Computed values

Ba2FeRuO6 (Fm-3m)
functional: PET-OMat-S (machine-learned potential)
shear modulus (Hill average): 79.29 GPa
Young's modulus (Hill average): 200.9 GPa
elastic constant C11: 225.1 GPa
elastic constant C12: 102.5 GPa
elastic constant C44: 94.20 GPa
highest zone-centre vibration of the computed cell: 673.9 cm⁻¹